Simulation summary

Calculations on YSbO<sub>2</sub>S (space group P3m1) with DFT (PBEsol) yield a harmonic average of the effective mass of holes over crystal directions of 0.549 m₀, an arithmetic mean of the Voigt and Reuss shear moduli of 53.67 GPa, an E<sub>VRH</sub> of 139.0 GPa, a second-order elastic constant C<sub>11</sub> of 169.3 GPa and a second-order elastic constant C<sub>12</sub> of 83.40 GPa.